DFT-r2SCAN gives the (110) surface of Zr5VRu4 (space group P4/mmm) (4.6 Å film) (remark: not the ground state; doubtful) a surface formation energy of 1.95 J/m2.
DFT-r2SCAN predicts that substitutional ruthenium on the platinum site in sudovikovite (platinum(IV) selenide) (substitution level 1/9) has a density of states within about 0.4 eV of the Fermi energy of 0.281 states/eV per atom.
DFT-HSE06 predicts that the (001) surface of MgZrRh (space group Pnma) (16.3 Å film) has an electron work function of 3.44 eV.
PET-MAD-S 1.6 (machine-learned potential) gives the (100) surface of BaAuGe2 (space group Cmcm) (11.8 Å thick) a surface formation energy of 0.79 J/m2.
DFT-r2SCAN gives the (100) surface of ZrTa2WC4 (space group I-4m2) (6.7 Å film) an average nearest-neighbor distance ⟨d_NN⟩ of 2.140 Å, a height difference between the highest and lowest nuclei in the film of 4.702 Å and a minimum atomic pair distance r_min of 2.006 Å.
DFT (LDA) predicts that MnRuCoSn (space group F-43m) has a density of states within about 0.4 eV of the Fermi energy of 0.767 states/eV per atom, a degree of spin polarisation around E_F of 67.38 % and a maximum local spin moment of 2.989 μB.
DFT-PBEsol gives substitutional indium on the manganese site in MnGaGe (space group P4/nmm) (substitution level 1/8) a density of states within about 0.4 eV of the Fermi energy of 0.601 states/eV per atom, a degree of spin polarisation around E_F of -33.28 %, a net spin magnetic moment per cell of 10 μB and a maximum local spin moment of 2.142 μB.
PET-OMAD-S (machine-learned potential) gives Ca2VIr3 (space group P63/mmc) a G_H of 57.81 GPa, a Hill Young's modulus E_H of 154.2 GPa, a second-order elastic constant C11 of 269.0 GPa, a second-order elastic constant C12 of 108.9 GPa, a second-order elastic constant C13 of 100.7 GPa and a second-order elastic constant C33 of 240.2 GPa.
r²SCAN+rVV10 gives a neutral tellurium-on-cadmium antisite defect (site 3 of 4) in ordered CdSe0.75Te0.25 (space group Pm) (32 atoms/cell) a net spin magnetic moment per cell of 2 μB and a maximum local spin moment of 0.615 μB.
DFT (LDA) predicts that substitutional cesium on the francium site in FrNa2Cu3P2 (space group R-3m) (substitution level 1/4) has a calculated largest energy gap near the Fermi level of 0.381 eV and a calculated energy of the lowest unoccupied state relative to the highest occupied state of 0.381 eV.
DFT-PBEsol predicts that substitutional platinum on the nickel site in ScNi6Si6 (space group P6/mmm) (5.56% Pt doping) has a density of states within about 0.4 eV of the Fermi energy of 0.514 states/eV per atom.
DFT-r2SCAN gives the (11-20) surface of Zr2Ni4ZnAl (space group P-3m1) (10.1 Å thick) a density of states within about 0.2 eV of the Fermi energy of 0.676 states/eV per atom.
DFT-HSE06 gives the (11-20) surface of Rb2YScS4 (space group P-3m1) (7.8 Å thick) an EA of 1.69 eV.
DFT-HSE06 predicts that substitutional gold on the platinum site in BaPt2Zn4 (space group P42/mnm) (substitution level 1/8) has a density of states within about 0.4 eV of the Fermi energy of 0.254 states/eV per atom.
r²SCAN+SOC gives a neutral Th vacancy in ThSi2 (space group P6/mmm) (24-atom cell, Si-rich) (remark: doubtful: it includes the strain energy of another functional's geometry) an E_f of 2.22 eV.
DFT-PBEsol predicts that substitutional calcium on the cadmium site in chalcopyrite cadmium silicon diarsenide (substitution level 1/8) has a calculated largest energy gap near the Fermi level of 0.643 eV and a calculated energy of the lowest unoccupied state relative to the highest occupied state of 0.643 eV. Experiment gives undoped CdSiAs2 (chalcopyrite, I-42d) a band gap of 1.55 eV (at Γ).